DFT results

DFT (r2SCAN) gives ordered LaPd$_{2}$Ge$_{1.5}$Si$_{0.5}$ (space group P-4m2) an absorption of a small sphere in water (400 to 700 nm) of 25 μm²/μm³ and an absorption of a small sphere in water (700 to 1350 nm) of 6.7 μm²/μm³. DFT (r2SCAN) predicts that AlIr$_{2}$TiY (space group I-4m2) (remark: metallic, and in good metals electrons carry most of the heat) has a bulk over shear modulus of 5.72, a longitudinal sound speed of 4.38 km/s, a transverse sound speed of 1.65 km/s, a mean sound speed of 1.87 km/s, a Debye temperature of 211 K and a minimum lattice thermal conductivity of 0.61 W/(m K). DFT (r2SCAN) gives Zn$_{4}$Au$_{3}$Ni$_{2}$ (space group C2/m) a mean interband ε2 from 800 to 2500 nm of 24. DFT (r2SCAN) predicts that Bi$_{2}$LaO$_{4}$At (space group P4/mmm) has a mean Bader basin volume (La) of 17.7 Å³, a mean Bader basin volume (Bi) of 21.2 Å³, a mean Bader basin volume (O) of 14.2 Å³ and a mean Bader basin volume (At) of 44.1 Å³.